Computed values

the reaction SiH3CH3* → SiH2CH3* + H* on Si-terminated IrSi(011) (axes b < a < c) precovered with 2.5 CH2CHCH2 per nm² (1.57 nm² cell) was studied in harmonic transition-state theory on rev-vdW-DF2 (remark: this method missed its lab check on clean surfaces' barriers; any barrier to entering the layer is left out), where its log₁₀ of the reaction probability per gas-surface collision at 300 °C, without blocking by the layer equals -3.4.
the reaction RuCp2* → Ru(Cp)* + (Cp)* on Ru(10-15) precovered with 11.8 H per nm² (1.69 nm² cell) was studied in harmonic transition-state theory on r2SCAN+rVV10//rev-vdW-DF2 (remark: the same calculation in rev-vdW-DF2 missed its lab check on clean surfaces' barriers; may be too fast, as any rise to the separated fragments isn't counted), where its log₁₀ of the reaction probability per gas-surface collision at 300 °C, without blocking by the layer equals 0.0.
the reaction Ir(MeCp)(chd)* → Ir(MeCp)* + chd* on Ir(211) precovered with 7.7 O per nm² (1.82 nm² cell, chd: 1,3-cyclohexadiene) was studied in harmonic transition-state theory on r2SCAN+rVV10//rev-vdW-DF2 (remark: the same calculation in rev-vdW-DF2 missed its lab check on clean surfaces' barriers; the barrier may be far too high, as the path may not begin at the reactant's lowest pose; any barrier to entering the layer is left out; DFT didn't follow the whole path; may be too fast, as any rise to the separated fragments isn't counted), where its log₁₀ of the reaction probability per gas-surface collision at 300 °C, without blocking by the layer equals 0.0.
HCOOH* → HCOO* + H* on Mo(321) precovered with 9.0 CO/nm² (1.11 nm² cell) was studied in harmonic transition-state theory on RPBE//rev-vdW-DF2 (remark: the layer has a lower arrangement that the search missed; the search may have missed a lower arrangement of the layer; any barrier to entering the layer is left out), where its log₁₀ of the reaction probability per gas-surface collision at 300 °C, without blocking by the layer equals -12.6.
Within harmonic transition-state theory on optB88-vdW//rev-vdW-DF2, SiHCl₃* dissociation to SiCl₃* and H* on the Co/Si-terminated CoSi(100) surface at a preadsorbed CO coverage of 3.4 nm⁻² (1.17 nm² cell) (remark: the same calculation in rev-vdW-DF2 missed its lab check on clean surfaces' barriers; an earlier saddle may be higher; may be too fast, as any rise to the separated fragments isn't counted) is found to have a log₁₀ of the reaction probability per gas-surface collision at 300 °C, without blocking by the layer of 0.0.
Within harmonic transition-state theory on r2SCAN+rVV10//rev-vdW-DF2, the reaction AlI3* → AlI2* + I* on Al-terminated θ-CuAl2(001) precovered with 3.8 (Cp) per nm² (1.83 nm² cell) (remark: the same calculation in rev-vdW-DF2 missed its lab check on clean surfaces' barriers; the search may have missed a lower arrangement of the layer; no saddle, and the path may rise further; may be too fast, as any rise to the separated fragments isn't counted) is found to have a log₁₀ of the reaction probability per gas-surface collision at 300 °C, without blocking by the layer of -9.3.
AlH(CH₃)₂(ads) → AlH(CH₃)(ads) + CH₃(ads) on IrAl(110) (Al/Ir termination, Al precoverage 3.9 nm⁻²) (1.02 nm² cell) was studied in harmonic transition-state theory on RPBE//rev-vdW-DF2 (remark: the saddle is mainly another motion than the bond's breaking), where its log10 of the reaction probability per gas-surface collision at 300 °C equals -0.1.
the elementary step SiH₃Cl* → SiH₂Cl* + H* on the Pt-precovered (17.7 per nm²) Si-terminated PtSi(011) surface, axes b < a < c (1.58 nm² cell) was studied in harmonic transition-state theory on r2SCAN+rVV10//rev-vdW-DF2 (remark: the same calculation in rev-vdW-DF2 missed its lab check on clean surfaces' barriers; the path may rise further; only an estimate, as no saddle converged; further bonds break past the saddle), where its log10 of the reaction probability per gas-surface collision at 300 °C equals 0.0.
Within harmonic transition-state theory on optB88-vdW//rev-vdW-DF2, the dissociation of adsorbed Si₃H₈ into adsorbed SiH₃SiH₂ and SiH₃ on Si-terminated NbSi₂(10-12) with 5.2 preadsorbed I atoms per nm² (1.53 nm² cell) (remark: the same calculation in rev-vdW-DF2 missed its lab check on clean surfaces' barriers; DFT didn't follow the whole path) is found to have a log₁₀ of the reaction probability per gas-surface collision at 300 °C, without blocking by the layer of -8.5.
Within harmonic transition-state theory on rev-vdW-DF2, Al(CH₃)₂Cl* → Al(CH₃)₂* + Cl* on Al-terminated RuAl(100) with 5.6 Cl nm⁻² preadsorbed (1.07 nm² cell) (remark: this method missed its lab check on clean surfaces' barriers; the search may have missed a lower arrangement of the layer; any barrier to entering the layer is left out; only an estimate, as no saddle converged; may be too fast, as any rise to the separated fragments isn't counted) is found to have a log₁₀ of the reaction probability per gas-surface collision at 300 °C, without blocking by the layer of -1.8.
Within harmonic transition-state theory on r2SCAN+rVV10//rev-vdW-DF2, the decomposition of MoOCl₄* to MoCl₄* + O* over silicon-terminated tetragonal MoSi₂(112) with preadsorbed iodine (5.6 atoms/nm²) (1.24 nm² cell) (remark: the same calculation in rev-vdW-DF2 missed its lab check on clean surfaces' barriers; the barrier may be too high, as the path starts above the reactants' lowest state; the surface itself rearranges; the layer rearranges into a higher form than its reference, and a lower one may exist; the search may have missed a lower arrangement of the layer; any barrier to entering the layer is left out; may be too fast, as any rise to the separated fragments isn't counted) is found to have a log₁₀ of the reaction probability per gas-surface collision at 300 °C, without blocking by the layer of -4.5.
Within harmonic transition-state theory on r2SCAN+rVV10//rev-vdW-DF2, dissociation of adsorbed SiH₃CH₃ into SiH₂CH₃* and H* on the Ni/Si-terminated (111) surface of NiSi at a Cp precoverage of 1.9 nm⁻² (1.54 nm² cell) (remark: the same calculation in rev-vdW-DF2 missed its lab check on clean surfaces' barriers; any barrier to entering the layer is left out) is found to have a log₁₀ of the reaction probability per gas-surface collision at 300 °C, without blocking by the layer of -1.4.
Within harmonic transition-state theory on rev-vdW-DF2, ligand elimination from Ti(CH₃CH(CH₃)O)4* to Ti(CH₃CH(CH₃)O)3* + CH₃CH(CH₃)O* on the H-covered (13.2 per nm²) Si-terminated (111) face of C54-TiSi₂ (1.82 nm² cell) (remark: this method missed its lab check on clean surfaces' barriers; the layer has a lower arrangement that the search missed; the saddle has no imaginary mode on a rigid slab; the surface itself rearranges; the search may have missed a lower arrangement of the layer; may include a further rebuilding of the surface; any barrier to entering the layer is left out; may be too fast, as any rise to the separated fragments isn't counted) is found to have a log₁₀ of the reaction probability per gas-surface collision at 300 °C, without blocking by the layer of -4.7.
Within harmonic transition-state theory on RPBE//rev-vdW-DF2, Si₃H₈* → SiH₃SiH₂* + SiH₃* on tetragonal WSi₂(112) (Si-terminated) with 14.5 Si/nm² preadsorbed (1.24 nm² cell) (remark: the layer rearranges into a lower form than its reference; the search may have missed a lower arrangement of the layer) is found to have a log10 of the reaction probability per gas-surface collision at 300 °C of -17.4.
loss of C₂H₅ from adsorbed Al(C₂H₅)₃, giving Al(C₂H₅)₂* and C₂H₅*, on Al-terminated Al₃Ta(110) already carrying 5.0 C₂H₅ per nm² (1.4 nm² cell) was studied in harmonic transition-state theory on optB88-vdW//rev-vdW-DF2 (remark: the same calculation in rev-vdW-DF2 missed its lab check on clean surfaces' barriers; the layer rearranges into a higher form than its reference, and a lower one may exist; no saddle, and the path may rise further; may be too fast, as any rise to the separated fragments isn't counted), where its log₁₀ of the reaction probability per gas-surface collision at 300 °C, without blocking by the layer equals -21.7.
Within harmonic transition-state theory on RPBE//rev-vdW-DF2, the reaction Al(CH3CH(CH2)CH3)3* → Al(CH3CH(CH2)CH3)2* + CH3CH(CH2)CH3* on Al/Ni-terminated NiAl(110) precovered with 1.2 acac per nm² (1.64 nm² cell, acac: acetylacetonate) (remark: the saddle has no imaginary mode on a rigid slab; may be too fast, as any rise to the separated fragments isn't counted) is found to have a log₁₀ of the reaction probability per gas-surface collision at 300 °C, without blocking by the layer of -22.1.
Within harmonic transition-state theory on rev-vdW-DF2, the reaction SiH3Cl* → SiH2Cl* + H* on Si/Ti-terminated Ti5Si3(0001) (remark: this method missed its lab check on barriers; the saddle has no imaginary mode on a rigid slab; the program warned about an electronic state; the barrier may be too low, as DFT didn't follow the whole path; it probably has a faster way to split) is found to have a log10 of the reaction probability per gas-surface collision at 300 °C of 0.0.
the surface reaction Ta(CH₃)₃Cl₂* → Ta(CH₃)₃Cl* + Cl* on silicon-terminated TaSi₂(10-12) precovered with 3.9 N(CH₃)₂/nm² (1.53 nm² cell) was studied in harmonic transition-state theory on RPBE//rev-vdW-DF2 (remark: may be too fast, as any rise to the separated fragments isn't counted), where its log₁₀ of the reaction probability per gas-surface collision at 300 °C, without blocking by the layer equals -28.1.
the reaction Si2H6* → 2 SiH3* on Rh(111) precovered with 2.5 Me-amd per nm² (1.57 nm² cell, Me-amd: N,N'-dimethylacetamidinate) was studied in harmonic transition-state theory on r2SCAN+rVV10//rev-vdW-DF2 (remark: the same calculation in rev-vdW-DF2 missed its lab check on clean surfaces' barriers; the path may rise further; only an estimate, as no saddle converged; the slab's lower magnetic state isn't used; further bonds break past the saddle), where its log₁₀ of the reaction probability per gas-surface collision at 300 °C, without blocking by the layer equals -1.4.
the dissociation of adsorbed Si₃H₈ into adsorbed SiH₃SiH₂ and SiH₃ on Si-terminated Mo₃Si(110) with 14.8 preadsorbed F atoms per nm² (1.35 nm² cell) was studied in harmonic transition-state theory on rev-vdW-DF2 (remark: this method missed its lab check on clean surfaces' barriers; the layer has a lower arrangement that the search missed; the surface itself rearranges; counts from the reactant's rearranged layer; the top may be too high, as its layer is in a higher form than the reactant's; may include a further rebuilding of the surface; the barrier may be too low, as DFT didn't follow the whole path; an earlier saddle may be higher), where its log₁₀ of the reaction probability per gas-surface collision at 300 °C, without blocking by the layer equals -29.9.
Within harmonic transition-state theory on optB88-vdW//rev-vdW-DF2, the surface reaction SiH₂I₂* → SiH₂I* + I* on silicon-terminated CoSi₂(111) precovered with 1.8 PF₃/nm² (1.12 nm² cell) (remark: the same calculation in rev-vdW-DF2 missed its lab check on clean surfaces' barriers; any barrier to entering the layer is left out) is found to have a log₁₀ of the reaction probability per gas-surface collision at 300 °C, without blocking by the layer of -3.3.
the reaction Ru(CO)4* → Ru(CO)3* + CO* on Ru/Si-terminated CsCl-type RuSi(110) precovered with 5.1 Cl per nm² (0.97 nm² cell) was studied in harmonic transition-state theory on rev-vdW-DF2 (remark: this method missed its lab check on clean surfaces' barriers; the barrier may be too high, as the path starts above the reactants' lowest state; the saddle has no imaginary mode on a rigid slab; the layer rearranges into a higher form than its reference, and a lower one may exist; may be too fast, as any rise to the separated fragments isn't counted), where its log₁₀ of the reaction probability per gas-surface collision at 300 °C, without blocking by the layer equals 0.0.
the reaction HCl* → Cl* + H* on Si-terminated MnP-type RhSi(011) (axes b < a < c) precovered with 8.8 Cl per nm² (1.58 nm² cell) was studied in harmonic transition-state theory on rev-vdW-DF2 (remark: this method missed its lab check on clean surfaces' barriers; the saddle has no imaginary mode on a rigid slab; any barrier to entering the layer is left out), where its log₁₀ of the reaction probability per gas-surface collision at 300 °C, without blocking by the layer equals -5.4.
the reaction Ni(CO)4* → Ni(CO)3* + CO* on Ni-terminated δ-Ni2Si(100) (axes b < a < c) precovered with 22.9 Ni per nm² (1.05 nm² cell) was studied in harmonic transition-state theory on optB88-vdW//rev-vdW-DF2 (remark: the same calculation in rev-vdW-DF2 missed its lab check on clean surfaces' barriers; may be too fast, as any rise to the separated fragments isn't counted), where its log10 of the reaction probability per gas-surface collision at 300 °C equals 0.0.